DFT results

Compound; Space group; System; Method; Remark; Result
praseodymium cobalt iodide (Pr2Co2I); P6_3/mmc, hexagonal; -; r2SCAN; "4f moments left out; the magnetic order is undecided"; "largest site-resolved magnetic moment 1.72 μB; saturation magnetic polarisation Js 0.24 T; magnitude of the spin polarization at the Fermi level 33 %; min(E_non-FM) − EFM 3 meV per magnetic atom"
zinc-blende CdS; F-43m, cubic; N interstitial; r2SCAN, against HSE06's band edges; -; "defect donor level below the conduction band edge 0.66 eV; depth ΔE of the deepest defect level from the closer of Ec and Ev 0.66 eV"
TmCu2Ge2; I4/mmm; (103) surface; r2SCAN; -; r2SCAN energy change on adsorption of H2O without dissociation -0.94 eV
MgGa2GeN4; I-42m, tetragonal; -; r2SCAN; -; "elongation of the equilibrium morphology 1; flatness of the Wulff polyhedron 1; area fraction of the dominant facet family in the Wulff shape 63 %; surface energy weighted by Wulff facet area fractions 2.019 J/m^2; formation energy at a particle size of 5 nm -0.478 eV atom⁻¹; equilibrium morphology sphericity 0.91"